DFT results

When the reaction MoOCl4 → MoOCl4* (with its Mo=O added across a bond of the surface's Si, which opens) on α-cristobalite SiO2(101) with 4.9 Si-H per nm² (1.63 nm² cell, gas at 10 Pa) is calculated with transition-state theory on HSE06-D3(BJ)//r²SCAN+rVV10 (remark: r2SCAN+rVV10 missed its lab check on sticking probabilities; the product can fall back, so it assumes a further step that takes 1 s; with estimated vibrations), the log10 of the net rate per site in s⁻¹ at 150 °C, ignoring competing reactions is -20.8, the log10 of the net rate per site in s⁻¹ at 250 °C, ignoring competing reactions is -19.4, the log10 of the net rate per site in s⁻¹ at 350 °C, ignoring competing reactions is -18.5 and the log10 of the net rate per site in s⁻¹ at 450 °C, ignoring competing reactions is -17.8.